First-principles data

trigonal AlSiTe3 (space group P-31m) | rVV10 | lowest zone-centre optic mode frequency (negative when imaginary) 59.03 cm^-1
NaZnCl3 (space group Cmc21) | PET-MAD-S 1.6+D3(BJ) (machine-learned potential) | lowest zone-centre optic mode frequency (negative when imaginary) 28.33 cm^-1
SrCd2Sn2 (space group I4/mmm) | LDA | lowest zone-centre optic mode frequency (negative when imaginary) -45.86 cm^-1
hexagonal Zr3Ti3Ge2As (space group P-62m), +2% biaxial strain in (0001), no Poisson relaxation | PET-MAD-S 1.6 (machine-learned potential) | lowest zone-centre optic mode frequency (negative when imaginary) 110.9 cm^-1
Mn5Fe (space group P-62m) | PBEsol | lowest zone-centre optic mode frequency (negative when imaginary) 132.5 cm^-1
rhombohedral RuPt (space group R-3m) | SevenNet-l3i5 (machine-learned potential) | lowest zone-centre optic mode frequency (negative when imaginary) 52.59 cm^-1
tetragonal LuScZnIn (space group I4/mmm) | r2SCAN | lowest zone-centre optic mode frequency (negative when imaginary) 73.27 cm^-1
monoclinic Mg2ZnCdTe4 (space group Pm) | PBEsol | lowest zone-centre optic mode frequency (negative when imaginary) 31.06 cm^-1 | average ε_∞ 6.985 | isotropically averaged refractive index n(λ → ∞) 2.643